{"formula": "SrMg7O8", "sg": "P3m1", "xc": "rigid-ion Morse (force field)", "volume [Å3/atom]": 13}